Compound; Symmetry; System; Functional; Remark; Calculated electronic band gap [eV]; experimental value
Mg2Zn3Te5; I-4m2; uniaxial strain ε = +1.5% along [110]; HSE06; -; 2.42; -
AgIn2AsTe2; I-4m2; -; PBEsol+D3(BJ); -; 0.00; -
SrMoIr; P4/nmm; -; MS-B86bl; -; 0.00; -
MnFe2Al2In; I4/mmm; -; HSE12; doubtful: the cell isn't fully relaxed; 0.00; -
Be4SeO7; F-43m; lattice fixed to that of Be4TeO7; B1WC; -; 1.24; -
tetragonal Cu2CdGeSe4; -; -; HSE06; -; 0.87; band gap = 1.29 eV (α, stannite type)
Sc2S; P4/nmm; ε_biax = +1.5% in the (100) plane; HSE06; -; 0.00; -
Ti3Ta2NbW3Al3; Cmm2; -; HSE06; -; 0.00; -